* PbCdSTe (R3m): SCAN formation energy -0.42 eV/atom
* ordered Cs$_{0.5}$Na$_{0.5}$Br (P4/nmm): hybrid DFT (HSE06) formation energy -1.83 eV/atom
* Ge5C7 (Cm): DFT (r2SCAN) formation energy 1.00 eV/atom
* BiAuO$_2$ (P2$_1$/m): rev-vdW-DF2 formation energy -0.88 eV/atom
* Rb3RhH6 (Fm-3m): DFT (LDA) (remark: doubtful: it includes the strain energy of another functional's geometry) formation energy -0.45 eV/atom
* W$_2$TiS$_8$ (P$\bar{3}$m1): rev-vdW-DF2 formation energy -0.51 eV/atom
* NiNa$_2$S$_2$ (Ibam): optB88-vdW (remark: not the ground state; doubtful: it includes the strain energy of another functional's geometry) formation energy -0.88 eV/atom
* InB$_3$SbAs$_3$ (P1): DFT (r2SCAN) formation energy 0.19 eV/atom
* Cu$_3$Pt$_2$Ir$_2$ (C2/m): vdW-DF (remark: doubtful: it includes the strain energy of another functional's geometry) formation energy 0.07 eV/atom
* ordered PtS$_{1.25}$Te$_{0.75}$ (Pm): HSE06+D3(BJ) (remark: doubtful: it includes the strain energy of another functional's geometry) formation energy -0.45 eV/atom
* Ni$_4$CuCo$_3$ (P4/mmm): DFT (r2SCAN) formation energy 0.00 eV/atom
* Hg$_3$BeTe$_3$S (R3m): DFT (r2SCAN) formation energy -0.27 eV/atom